Simulation summary

At the PBEsol on HSE06 geometries level, the W-vacancy pair (WHf–VO) in m-hafnium oxide (charge -1, spin 3/2, on the O site with 3 Hf at a mean 2.08 Å, about C1 symmetry, nucleus: Hf with 7 O at 2.07 to 2.27 Å, 3.51 Å from the atom with the most spin) (remark: hardly checked against measurements for such a metal; the isotropic part lacks core polarization) shows an isotropic hyperfine coupling constant of ¹⁷⁷Hf of 5.25 MHz and a dipolar ¹⁷⁷Hf hyperfine coupling constant T (A∥ = a_iso + 2T) of 0.36 MHz.